First-principles data

r²SCAN+rVV10 predicts that a (010)-oriented As16S17 surface (P2) has a surface formation energy of 0.17 J/m^2.
r2SCAN gives a (01-2)-oriented CdSnGeSbP surface (P1) a surface formation energy of 0.45 J/m^2.
r2SCAN gives a (102)-oriented Sr2Sn surface (Pnma) a surface formation energy of 0.64 J/m^2.
r2SCAN gives a (061)-oriented Th3In2C surface (Cmmm) a surface formation energy of 1.08 J/m^2.
r²SCAN+rVV10 gives a (22-1)-oriented MgBe2Te3 surface (Cc) a surface formation energy of 0.61 J/m^2.
r2SCAN gives a (010)-oriented lithium orthoantimonate surface (P2/c) a surface formation energy of 0.99 J/m^2.
r2SCAN gives a (010)-oriented SrLaTa2O3N3 surface (Cm) a surface formation energy of 1.52 J/m^2.
PBEsol predicts that a (0001)-oriented NaCd2 surface (P6/mmm) has a surface formation energy of 0.43 J/m^2.
r²SCAN+rVV10 predicts that a (107)-oriented SrY2O2 surface (I4/mmm) has a surface formation energy of 0.82 J/m^2.
r²SCAN+rVV10 gives the (112) surface of KBaCu2Te4 (I4mm) a surface formation energy of 0.46 J/m^2.
r2SCAN gives a (010)-oriented Zr2Be2Tl surface (Cmmm) a surface formation energy of 1.58 J/m^2.
r2SCAN predicts that a (01-18)-oriented ScTi2N2 surface (R-3m) has a surface formation energy of 1.91 J/m^2.
r²SCAN+U gives a (310)-oriented Ca2Ni3O8 surface (C2/m) (spin-paired calculation) a surface formation energy of 1.44 J/m^2.
r2SCAN predicts that the (11-20) surface of Mg2Pd4AlSn (R-3m) has a surface formation energy of 1.12 J/m^2.
r²SCAN+rVV10 gives a (51-2)-oriented AgMgInSe3 surface (Cm) a surface formation energy of 0.52 J/m^2.
r2SCAN gives the (310) surface of ZnV2O4 (Fd-3m) a surface formation energy of 1.67 J/m^2.
r²SCAN+rVV10 predicts that a (114)-oriented BaPb2Bi2 surface (I4/mmm) has a surface formation energy of 0.44 J/m^2.
r²SCAN+rVV10 gives a (10-1)-oriented La2Al2Ge3 surface (C2/m) a surface formation energy of 0.89 J/m^2.
r²SCAN+rVV10 predicts that a (100)-oriented TlLa4Te3 surface (Pm-3m) has a surface formation energy of 0.65 J/m^2.
r²SCAN+rVV10 gives a (111)-oriented Ag2CdSiTeS3 surface (Cm) a surface formation energy of 0.46 J/m^2.
r2SCAN gives a (110)-oriented Ca3Zr2O7 surface (I4/mmm) (remark: perhaps lowered by a distortion) a surface formation energy of 2.83 J/m^2.
r2SCAN gives a (321)-oriented FeCo4Al3 surface (Im-3m) a surface formation energy of 2.66 J/m^2.
r2SCAN predicts that a (310)-oriented VCr8 surface (I4/mmm) has a surface formation energy of 2.69 J/m^2.
r²SCAN+rVV10 predicts that a (01-18)-oriented Hg3In4S surface (R-3m) has a surface formation energy of 0.51 J/m^2.